Simulation summary

According to LAK on r2SCAN geometries, an In atom (bonded to 6 O at 2.09 to 2.35 Å) in glassy InGaZnO₄ (no defects, quench #8) (remark: such values missed their lab check, which had only other elements; a learned potential made the glass) has a quadrupole coupling C_Q of ¹¹⁵In of 137 MHz.
At the HSE06 on r2SCAN geometries level, an In atom (with a share of the trapped electrons; neighbours O at 2.13, 2.23, 2.26 and 2.34 Å; nearest metal In at 2.85 Å; 2.78 Å from the defect) at interstitial H (charge -1; as a hydroxyl; nearest metals Zn at 2.6 Å, Ga at 2.6 Å, In at 2.8 Å, Ga at 2.9 Å and Zn at 3.3 Å) in amorphous mixed oxide of indium, gallium and zinc in the atomic proportions 3:2:1 (remark: such values missed their lab check, which had only other elements; a learned potential made the glass; metals trap two of the electrons, and in HSE06 such forms are almost never as stable as charge +1; includes a lasting rearrangement of the glass) shows a quadrupole coupling C_Q of ¹¹⁵In of -284 MHz and a field-gradient asymmetry η of 0.07.
At the LAK on r2SCAN geometries level, an In atom (bonded to 6 O; 3.84 Å from the defect) at an O vacancy holding one H (charge +1; as H on metal; the missing O was bonded to 2 In, 1 Ga and 1 Zn; nearest metals Ga at 2.0 Å, Zn at 2.2 Å, In at 2.4 Å, In at 2.6 Å and In at 2.8 Å) in amorphous mixed oxide of indium, gallium and zinc in the atomic proportions 4:1:1 (remark: such values missed their lab check, which had only other elements; a learned potential made the glass) shows a quadrupole coupling C_Q of ¹¹⁵In of 335 MHz.
At the r2SCAN meta-GGA level, an In atom (bonded to 5 O; 3.61 Å from the defect) at an O vacancy (charge 0; the missing O was bonded to 3 In; nearest metals In at 1.3 Å, In at 1.9 Å, In at 2.5 Å, In at 3.6 Å and In at 3.6 Å) in amorphous mixed oxide of indium, gallium and zinc in the atomic proportions 10:1:1 (remark: such values missed their lab check, which had only other elements; a learned potential made the glass; includes a lasting rearrangement of the glass) shows a quadrupole coupling C_Q of ¹¹⁵In of -242 MHz and a field-gradient asymmetry η of 0.39.
At the r2SCAN with semicore states level, an In atom (bonded to 5 O at 2.04 to 2.23 Å) in amorphous In-Ga-Zn oxide (In:Ga:Zn = 3:1:2) (defect-free, quenched sample 7) (remark: such values missed their lab check, which had only other elements; a learned potential made the glass) shows a quadrupole coupling C_Q of ¹¹⁵In of 264 MHz.
According to r2SCAN with semicore states, an In atom (bonded to 6 O at 2.11 to 2.21 Å) in amorphous oxide of In and Ga in the atomic ratio 3:1 (no defects, quench #2) (remark: such values missed their lab check, which had only other elements; a learned potential made the glass) has a quadrupole coupling C_Q of ¹¹⁵In of 84 MHz.
According to LAK on r2SCAN geometries, an In atom (bonded to 6 O; 3.27 Å from the defect) at interstitial H (charge -1; as a hydroxyl; nearest metals In at 2.7 Å, In at 2.7 Å, In at 3.0 Å, In at 3.3 Å and In at 3.5 Å) in amorphous mixed oxide of indium, gallium and zinc in the atomic proportions 3:1:1 (remark: such values missed their lab check, which had only other elements; a learned potential made the glass; it may ionize in a larger cell; metals trap two of the electrons, and in HSE06 such forms are almost never as stable as charge +1) has a quadrupole coupling C_Q of ¹¹⁵In of 195 MHz.
According to r2SCAN meta-GGA, an In atom (bonded to 5 O; to 6 O without the defect; 2.42 Å from the defect) at an O vacancy (charge +2; the missing O was bonded to 2 In and 2 Zn; nearest metals Zn at 2.4 Å, In at 2.4 Å, In at 2.4 Å, Zn at 2.9 Å and Zn at 3.4 Å) in amorphous mixed oxide of indium, gallium and zinc in the atomic proportions 1:1:4 (remark: such values missed their lab check, which had only other elements; a learned potential made the glass) has a quadrupole coupling C_Q of ¹¹⁵In of 342 MHz and a field-gradient asymmetry η of 0.29.
According to HSE06 on r2SCAN geometries, an In atom (bonded to 6 O; 3.06 Å from the defect) at interstitial H (charge +1; as a hydroxyl; nearest metals Zn at 2.4 Å, Ga at 2.5 Å, In at 2.6 Å, In at 2.7 Å and In at 2.7 Å) in amorphous mixed oxide of indium, gallium and zinc in the atomic proportions 2:1:1 (remark: such values missed their lab check, which had only other elements; a learned potential made the glass; the sign means little, as η is near 1) has a quadrupole coupling C_Q of ¹¹⁵In of 187 MHz.
According to r2SCAN with semicore states, an In atom (bonded to 5 O at 2.12 to 2.18 Å) in glassy In₂O₃ (no defects, quench #1) (remark: such values missed their lab check, which had only other elements; a learned potential made the glass; the sign means little, as η is near 1) has a quadrupole coupling C_Q of ¹¹⁵In of 169 MHz.
At the r2SCAN meta-GGA level, an In atom (bonded to 6 O; 3.97 Å from the defect) at an O vacancy (charge +2; the missing O was bonded to 2 Ga and 1 Zn; nearest metals Ga at 2.1 Å, Zn at 2.4 Å, Zn at 3.1 Å, Ga at 3.2 Å and Zn at 3.5 Å) in amorphous mixed oxide of indium, gallium and zinc in the atomic proportions 1:1:2 (remark: such values missed their lab check, which had only other elements; a learned potential made the glass) shows a quadrupole coupling C_Q of ¹¹⁵In of -309 MHz and a field-gradient asymmetry η of 0.62.
At the r2SCAN meta-GGA level, an In atom (with a share of the trapped electrons; neighbours O at 2.12, 2.13, 2.13 and 2.14 Å; nearest metal In at 2.89 Å; 2.88 Å from the defect) at interstitial H (charge -1; as a hydroxyl; nearest metals Zn at 2.4 Å, Zn at 2.4 Å, Ga at 2.5 Å, Zn at 2.6 Å and Ga at 2.8 Å) in amorphous mixed oxide of indium, gallium and zinc in the atomic proportions 4:2:3 (remark: such values missed their lab check, which had only other elements; a learned potential made the glass; it may ionize in a larger cell; metals trap two of the electrons, and in HSE06 such forms are almost never as stable as charge +1) shows a quadrupole coupling C_Q of ¹¹⁵In of 217 MHz and a field-gradient asymmetry η of 0.57.
At the HSE06 on r2SCAN geometries level, an In atom (with a share of the trapped electrons; neighbours O at 2.07, 2.21, 2.31 and 2.58 Å; nearest metal Ga at 2.70 Å; 2.06 Å from the defect) at an O vacancy holding one H (charge -1; as H on metal; the missing O was bonded to 4 In; nearest metals In at 2.1 Å, In at 2.3 Å, In at 2.3 Å, In at 2.6 Å and Ga at 3.1 Å) in amorphous oxide of In and Ga in the atomic ratio 1:1 (remark: such values missed their lab check, which had only other elements; a learned potential made the glass; it may ionize in a larger cell; metals trap two of the electrons, and in HSE06 such forms are almost never as stable as charge +1) shows a quadrupole coupling C_Q of ¹¹⁵In of -383 MHz and a field-gradient asymmetry η of 0.08.
At the LAK on r2SCAN geometries level, an In atom (bonded to 5 O and 1 H; to 5 O without the defect; 2.11 Å from the defect) at interstitial H (charge -1; as H on metal; nearest metals Zn at 1.6 Å, In at 2.1 Å, Ga at 2.7 Å, In at 2.8 Å and In at 3.3 Å) in amorphous mixed oxide of indium, gallium and zinc in the atomic proportions 2:2:1 (remark: such values missed their lab check, which had only other elements; a learned potential made the glass; usually not the lowest form at this charge; includes a lasting rearrangement of the glass) shows a quadrupole coupling C_Q of ¹¹⁵In of -174 MHz.
At the r2SCAN meta-GGA level, an In atom (bonded to 4 O and 1 H; to 5 O without the defect; 2.22 Å from the defect) at an O vacancy holding one H (charge +1; as H on metal; the missing O was bonded to 2 In and 1 Ga; nearest metals Ga at 1.8 Å, In at 2.1 Å, In at 2.2 Å, Ga at 3.1 Å and Ga at 3.2 Å) in amorphous mixed oxide of indium, gallium and zinc in the atomic proportions 1:3:2 (remark: such values missed their lab check, which had only other elements; a learned potential made the glass) shows a quadrupole coupling C_Q of ¹¹⁵In of 364 MHz and a field-gradient asymmetry η of 0.74.
At the HSE06 on r2SCAN geometries level, an In atom (bonded to 6 O; 2.87 Å from the defect) at an O vacancy holding one H (charge -1; as H on metal; the missing O was bonded to 3 In; nearest metals In at 1.5 Å, In at 2.1 Å, In at 2.4 Å, Zn at 2.4 Å and In at 3.6 Å) in amorphous In-Zn oxide (In:Zn = 2:1) (remark: such values missed their lab check, which had only other elements; a learned potential made the glass; it may ionize in a larger cell; metals trap two of the electrons, and in HSE06 such forms are almost never as stable as charge +1; includes a lasting rearrangement of the glass) shows a quadrupole coupling C_Q of ¹¹⁵In of -158 MHz.
At the HSE06 on r2SCAN geometries level, an In atom (bonded to 5 O and 1 H; to 5 O without the defect; 1.97 Å from the defect) at an O vacancy holding one H (charge +1; as H on metal; the missing O was bonded to 2 In and 1 Ga; nearest metals Ga at 1.9 Å, In at 2.2 Å, In at 2.4 Å, Ga at 3.0 Å and Ga at 3.4 Å) in amorphous In-Ga oxide (In:Ga = 1:2) (remark: such values missed their lab check, which had only other elements; a learned potential made the glass; the sign means little, as η is near 1) shows a quadrupole coupling C_Q of ¹¹⁵In of 216 MHz.
At the r2SCAN meta-GGA level, an In atom (bonded to 6 O at 2.12 to 2.28 Å) (the higher in coupling of 2 such) in amorphous In-Ga oxide (In:Ga = 2:1) (defect-free, quenched sample 1) (remark: such values missed their lab check, which had only other elements; a learned potential made the glass) shows a quadrupole coupling C_Q of ¹¹⁵In of 138 MHz and a field-gradient asymmetry η of 0.76.